According to GGA-PBE, Ge2HfSnO6 (P4/mmm) has a heat of formation of -1.61 eV per atom. At the PET-OMat-S (machine-learned potential) level, hexagonal Co<sub>2</sub>PGe (P-6m2, hexagonal) shows a heat of formation of -0.35 eV per atom. According to r²SCAN+rVV10, alpha-CsReO4 (I41/amd) has a heat of formation of -1.99 eV per atom. Measurements on CsReO4 (Pnma) find a formation enthalpy of -1076 kJ/mol (298 K). According to GGA-PBEsol, orthorhombic HfTi<sub>3</sub>Se<sub>8</sub> (Cmmm, orthorhombic) has a heat of formation of -0.80 eV per atom. According to PET-OMat-S (machine-learned potential), tetragonal Pd<sub>4</sub>Se (P-42<sub>1</sub>c, tetragonal) has a heat of formation of -0.15 eV per atom. At the rev-vdW-DF2 level, rhombohedral Sb<sub>2</sub>Se<sub>2</sub>Te (R3m, rhombohedral) (remark: doubtful: it includes the strain energy of another functional's geometry) shows a heat of formation of -0.23 eV per atom. At the GGA-PBE level, tetragonal LaNbC<sub>2</sub> (P4/mmm, tetragonal) shows a heat of formation of 0.18 eV per atom. At the PET-OMAD-S (machine-learned potential) level, rhombohedral NbSiC<sub>2</sub> (R3m, rhombohedral) shows a heat of formation of 0.11 eV per atom. At the MACE-MPA-0+D3(BJ) (machine-learned potential) level, trigonal MgZn<sub>2</sub>Te<sub>3</sub> (P3m1, trigonal) shows a heat of formation of -0.51 eV per atom. According to MS2, AgIrCo2 (P4/mmm) has a heat of formation of 0.21 eV per atom. At the GGA-PBEsol level, Hf2Si3CGe4 (R3m) shows a heat of formation of 0.18 eV per atom. At the GGA-PBE level, orthorhombic HAlSe<sub>2</sub> (Pnma, orthorhombic) shows a heat of formation of -0.56 eV per atom. At the PET-OMat-S (machine-learned potential) level, orthorhombic CoB (Pnma, orthorhombic) shows a heat of formation of -0.38 eV per atom. According to GGA-PBEsol, hexagonal NbMoIr<sub>6</sub> (P-6m2, hexagonal) has a heat of formation of -0.50 eV per atom. According to MACE-MPA-0+D3(BJ) (machine-learned potential), trigonal SnSi<sub>4</sub>C<sub>5</sub> (P3m1, trigonal) has a heat of formation of -0.03 eV per atom. At the SevenNet-l3i5 (machine-learned potential) level, Ca2AlBiO6 (Fm-3m) shows a heat of formation of -2.14 eV per atom. At the optB88-vdW level, Hf2TaC3 (C2/m) (C2/m order with 50% unlike pairs) (remark: doubtful: it includes the strain energy of another functional's geometry) shows a heat of formation of -1.00 eV per atom. At the PBE+D3(BJ) level, trigonal TaWSe<sub>2</sub>Te<sub>2</sub> (P3m1, trigonal) shows a heat of formation of -0.42 eV per atom. At the r²SCAN+rVV10 level, hexagonal MoRuSi (P-62m, hexagonal) (remark: doubtful: it includes the strain energy of another functional's geometry) shows a heat of formation of -0.34 eV per atom. According to GGA-PBEsol, θ-Ga<sub>2</sub>Cu has a heat of formation of 0.01 eV per atom. According to GGA-PBEsol, trigonal AuScTe<sub>2</sub> (P-3m1, trigonal) has a heat of formation of -0.67 eV per atom. At the GGA-PBE level, tetragonal HfSi<sub>4</sub>C<sub>5</sub> (I-4, tetragonal) (remark: doubtful: it includes the strain energy of another functional's geometry) shows a heat of formation of -0.12 eV per atom. At the PBE+D3(BJ) level, trigonal Mg<sub>3</sub>Bi<sub>2</sub> shows a heat of formation of -0.21 eV per atom. In experiments on it, the formation enthalpy is -36.5 kcal/mol. According to GGA-PBEsol, rhombohedral Hf<sub>2</sub>ZrTiO<sub>8</sub> (R3m, rhombohedral) has a heat of formation of -3.41 eV per atom. At the GGA-PBEsol level, trigonal Cd<sub>6</sub>SeS<sub>2</sub>Te<sub>3</sub> (P31m, trigonal) shows a heat of formation of -0.46 eV per atom. According to PBE+D3(BJ), orthorhombic K<sub>4</sub>As<sub>3</sub> (Cmcm, orthorhombic) (remark: doubtful: it includes the strain energy of another functional's geometry) has a heat of formation of -0.43 eV per atom. According to PET-OMat-S (machine-learned potential), trigonal Co<sub>2</sub>Ni<sub>6</sub>Si<sub>3</sub>Ge (P3m1, trigonal) has a heat of formation of -0.40 eV per atom. According to GGA-PBEsol, trigonal HfMoN<sub>2</sub> (P-3m1, trigonal) (remark: doubtful: it includes the strain energy of another functional's geometry) has a heat of formation of -1.25 eV per atom. According to AM05, orthorhombic Pt<sub>10</sub>AuAlP<sub>2</sub> (Pmmm, orthorhombic) (remark: doubtful: it includes the strain energy of another functional's geometry) has a heat of formation of -0.37 eV per atom. At the rSCAN level, rock-salt ZrC (Fm-3m, cubic) shows a heat of formation of -1.07 eV per atom. Measurements on it find a formation enthalpy of -188 kJ/mol (298 K). At the LAK level, B1 SiC (remark: doubtful: it includes the strain energy of another functional's geometry) shows a heat of formation of 0.61 eV per atom. In experiments on SiC (phase not stated), the formation enthalpy is -65.3 kJ/mol (298 K, marked uncertain). According to GGA-PBE, monoclinic CdHgZn<sub>3</sub>Te<sub>5</sub> (Cm, monoclinic) (Cm-type order, 67% pairs of dissimilar atoms) has a heat of formation of -0.52 eV per atom.